| crystal | method | remark | minimum thermal conductivity at 300 K (Cahill-Pohl model) [W/mK] | high-temperature limit of the Cahill-Pohl minimum thermal conductivity [W/mK] | longitudinal sound velocity [km/s] | transverse sound velocity [km/s] |
|---|---|---|---|---|---|---|
| Ge₀.₃₂Se₀.₂₈Te₀.₂₁S₀.₁₉ glass | r²SCAN+rVV10 | a learned potential made the glass; its conductivities tend to be high | 0.28 | 0.28 | 2.33 | 1.30 |
| Te₀.₄Sb₀.₃₇Ga₀.₁₇Se₀.₀₆ glass | r²SCAN+rVV10 | a learned potential made the glass; its conductivities tend to be high | 0.27 | 0.28 | 2.45 | 1.33 |
| GaInZnOx glass (Ga:In:Zn = 41:32:27) | r²SCAN+rVV10 | a learned potential made the glass | 0.91 | 1.0 | 4.86 | 2.49 |
| amorphous hafnium silicon aluminum titanium oxide (Si/(Hf+Si+Al+Ti) = 0.24, Al/(Hf+Si+Al+Ti) = 0.11, Ti/(Hf+Si+Al+Ti) = 0.11) | r²SCAN+rVV10 | a learned potential made the glass | 0.94 | 1.1 | 4.87 | 2.67 |
| Ge₀.₂₈Te₀.₂₈Se₀.₂₅Sb₀.₁₉ glass | r²SCAN+rVV10 | a learned potential made the glass; its conductivities tend to be high | 0.29 | 0.29 | 2.46 | 1.35 |
| Se₀.₅₆S₀.₃₁As₀.₁₃ glass | r²SCAN+rVV10 | a learned potential made the glass; its conductivities tend to be high | 0.25 | 0.25 | 2.09 | 1.08 |
| Se₀.₈In₀.₁₅Sb₀.₀₅ glass | r²SCAN+rVV10 | a learned potential made the glass; its conductivities tend to be high | 0.28 | 0.29 | 2.35 | 1.26 |
| hafnium zirconium oxide glass (Hf₀.₈₇Zr₀.₁₃O₂) | r²SCAN+rVV10 | a learned potential made the glass | 0.92 | 1.0 | 4.83 | 2.52 |
| amorphous Ta61Ge39 oxide | r²SCAN+rVV10 | a learned potential made the glass | 0.74 | 0.79 | 3.96 | 2.22 |
| silicon strontium aluminum oxynitride glass (Si₀.₆₅Sr₀.₂₁Al₀.₁₄O₀.₈₆N₀.₅₇₃) | r²SCAN+rVV10 | a learned potential made the glass | 1.1 | 1.4 | 6.46 | 3.67 |
| Se₀.₅₃Ge₀.₂₈S₀.₁₉ glass | r²SCAN+rVV10 | a learned potential made the glass; its conductivities tend to be high | 0.26 | 0.26 | 2.17 | 1.18 |
| C glass (3.464 g/cm3) | r²SCAN+rVV10 | a learned potential made the glass; the glass is under strong stress | 1.7 | 6.9 | 17.4 | 11.3 |
| C-Si-N glass (33 at.% Si and 12 at.% N, balance C, 2.682 g/cm3) | r²SCAN+rVV10 | a learned potential made the glass | 1.6 | 2.6 | 10.4 | 6.15 |
| amorphous Sb33Sn15Se52 | r²SCAN+rVV10 | a learned potential made the glass; its conductivities tend to be high | 0.29 | 0.29 | 2.43 | 1.30 |
| Ta₀.₆₁Ti₀.₂₈Hf₀.₁₁O₂.₃₁ glass | r²SCAN+rVV10 | a learned potential made the glass | 0.82 | 0.89 | 4.28 | 2.32 |
| amorphous Ga20Ge18S62 | r²SCAN+rVV10 | a learned potential made the glass; its conductivities tend to be high | 0.46 | 0.48 | 3.45 | 1.96 |
| amorphous Ge8Te78Se14 | r²SCAN+rVV10 | a learned potential made the glass; its conductivities tend to be high | 0.24 | 0.24 | 2.21 | 1.20 |
| amorphous Ge27Si5Se47Te21 | r²SCAN+rVV10 | a learned potential made the glass; its conductivities tend to be high | 0.25 | 0.26 | 2.21 | 1.22 |
| Ta₀.₅₂Si₀.₃₃Nb₀.₁₅O₂.₃₃ glass | r²SCAN+rVV10 | a learned potential made the glass | 0.76 | 0.81 | 4.04 | 2.35 |
| Te₀.₈₄Si₀.₁₆ glass | r²SCAN+rVV10 | a learned potential made the glass; its conductivities tend to be high | 0.23 | 0.23 | 2.18 | 1.19 |
| Te₀.₆₃Ge₀.₂₅Sn₀.₁₂ glass | r²SCAN+rVV10 | a learned potential made the glass; its conductivities tend to be high | 0.27 | 0.27 | 2.41 | 1.30 |
| Te₀.₅₁Se₀.₂₈Ge₀.₂₁ glass | r²SCAN+rVV10 | a learned potential made the glass; its conductivities tend to be high | 0.23 | 0.24 | 2.13 | 1.16 |
| amorphous aluminum zirconium hafnium oxide (Zr/(Al+Zr+Hf) = 0.38, Hf/(Al+Zr+Hf) = 0.16) | r²SCAN+rVV10 | a learned potential made the glass | 1.2 | 1.4 | 6.26 | 3.30 |
| amorphous Ta65Zr27Si8 oxide | r²SCAN+rVV10 | a learned potential made the glass | 0.83 | 0.90 | 4.39 | 2.37 |
| Ta₀.₄₃Zr₀.₄₃Y₀.₁₄O₂.₁₅ glass | r²SCAN+rVV10 | a learned potential made the glass | 0.91 | 1.0 | 4.83 | 2.58 |
| Ge-Se glass (50 at.% Se, balance Ge) | r²SCAN+rVV10 | a learned potential made the glass; its conductivities tend to be high | 0.37 | 0.38 | 2.85 | 1.58 |
| Al₀.₆₅Si₀.₃₅O₁.₆₈ glass | r²SCAN+rVV10 | a learned potential made the glass | 1.3 | 1.6 | 7.04 | 4.01 |
| S₀.₆₇Ge₀.₃₃ glass | r²SCAN+rVV10 | a learned potential made the glass; its conductivities tend to be high | 0.34 | 0.34 | 2.73 | 1.49 |
| Se₀.₆₂Ge₀.₂₈S₀.₁ glass | r²SCAN+rVV10 | a learned potential made the glass; its conductivities tend to be high | 0.25 | 0.25 | 2.11 | 1.15 |
| Ta₀.₈Ti₀.₁₃Si₀.₀₇O₂.₄ glass | r²SCAN+rVV10 | a learned potential made the glass | 0.78 | 0.83 | 4.04 | 2.29 |
| amorphous Si62Y38 oxide | r²SCAN+rVV10 | a learned potential made the glass | 1.0 | 1.1 | 5.49 | 3.02 |
| lanthanum scandium oxynitride glass (La₀.₉₅Sc₀.₀₅O₁.₁₁N₀.₂₆) | r²SCAN+rVV10 | a learned potential made the glass | 0.64 | 0.69 | 4.25 | 2.14 |